AgIn4Rh3 in P4/mmm was studied in DFT (r2SCAN), where its volumetric mass density equals 10.51 g/cm^3, its energy relative to competing phases equals 67 meV atom⁻¹, its cohesive energy Ec equals 3.95 eV atom⁻¹ and its DOS at the Fermi level equals 0.43 per eV per atom.
Within DFT (r2SCAN), WMoB4 in R3m is found to have a volume of 9 Å³ per atom.
Bi2KRb2S6Sc in P-3m1 was studied in hybrid DFT (HSE06), where its theoretical smallest direct band-gap energy Eg,dir equals 2.65 eV.
Within isotropic Eliashberg theory in PBEsol, Ge2MoNb2 in P4/mbm is found to have an isotropic Migdal–Eliashberg critical temperature of 3.8 K.